Computed values

Q: What does DFT (r2SCAN) give for crystalline ScTiN2 on amorphous ZrO2 (remark: a learned potential made the glass)?
A: The vacuum work function of the electrode cleaved from the insulator is 2.222 eV and the work of separation W_sep without relaxation is 1.973 J/m².

Q: What does r2SCAN+rVV10 give for the TiO₂(101) (I4₁/amd)/trigonal La₂O₃(0001) interface?
A: The work of separation is 1.71 J/m², the shortest interatomic distance across the interface is 1.82 Å and the interface dipole is 1.66 eV.

Q: What does hybrid DFT (HSE06) give for Sb_Si at the 7-fold CoSi₂/Si(001) interface (1.69×10¹⁴ per cm²) (remark: a nearly equal site gives another shift; the contact is strongly strained; an idealized interface; the same calculation in r2SCAN failed its lab check)?
A: The substitutional impurity energy in the bulk of the silicon, referenced to the principal interfacial site is 0.90 eV, the relative energy (Si site in the 3rd Si atomic layer vs. main interface site) is 0.16 eV, the substitutional impurity energy on the silicon site in the second atomic plane of CoSi₂, referenced to the principal interface site is 0.00 eV and the energy at the Si site in bulk CoSi₂ relative to the main interface site is 1.04 eV.

Q: What does r2SCAN with HSE06 band edges give for Ir3Sr on amorphous HfO2 (remark: a learned potential made the glass; doubtful)?
A: The p-type barrier height is 4.277 eV.

Q: What does r2SCAN+rVV10 give for R-3c Al2O3(0001) on Pm-3m NiAl(111), which rearranged (remark: this method missed its lab check)?
A: The total (electronic + ionic) out-of-plane dielectric constant of the film is 11.3.

Task: estimate the r2SCAN+rVV10 result for the CuPd(110)/TiO₂(101) (rutile type) interface.
Answer: interfacial separation 1.95 Å

Task: estimate the r2SCAN+rVV10 with HSE06 band edges result for Fddd TiGe2(111) on Pna21 ZnCl2(100) (remark: this method failed a lab check: a barrier's change between two metals on one substrate).
Answer: n-type barrier height 2.41 eV and p-type barrier height 3.16 eV

Q: What does HSE06+SOC give for the In₀.₃₁₂₅Al₀.₆₈₇₅P/Al₀.₀₆₂₅Ga₀.₉₃₇₅As₀.₇₅P₀.₂₅ heterojunction, coherently strained to (001)-oriented GaAs₀.₇₅P₀.₂₅?
A: The conduction-band offset (Al₀.₀₆₂₅Ga₀.₉₃₇₅As₀.₇₅P₀.₂₅ minus In₀.₃₁₂₅Al₀.₆₈₇₅P) is 0.219 eV, the valence-band offset (In₀.₃₁₂₅Al₀.₆₈₇₅P minus Al₀.₀₆₂₅Ga₀.₉₃₇₅As₀.₇₅P₀.₂₅) is -0.705 eV, the calculated energy gap of In₀.₃₁₂₅Al₀.₆₈₇₅P is 2.182 eV and the calculated energy gap of Al₀.₀₆₂₅Ga₀.₉₃₇₅As₀.₇₅P₀.₂₅ is 1.697 eV.

Q: What does r2SCAN+rVV10 give for the tetragonal ZrSiO₄(110)/monoclinic In₂Ge₂O₇(110) interface?
A: The work of separation is 1.39 J/m², the shortest interatomic distance across the interface is 2.03 Å and the interface dipole is 0.64 eV.

Task: estimate the r2SCAN+rVV10 result for P63/mmc BaNiO3(10-10) on Ibam SiS2(100).
Answer: work of separation 0.16 J/m², shortest interatomic distance across the interface 3.18 Å and interface dipole -0.13 eV

Q: What does r2SCAN with HSE06 band edges give for Ru on ZnO(000-1) (remark: this method failed its lab check)?
A: The n-type barrier height is 0.55 eV and the p-type barrier height is 1.95 eV.
Experimentally, Ru on ZnO has a Schottky barrier for electrons of 0.76 eV (film).

Q: What does r2SCAN with HSE06 band edges give for VCoSi on ZnO(0001) (remark: this method failed its lab check)?
A: The n-type barrier height is -0.33 eV and the p-type barrier height is 2.83 eV.